compound, symmetry, method, computed min. direct gap [eV]
monoclinic C₅H₈S₂, "P2₁/c, no. 14", r2SCAN+rVV10, 3.90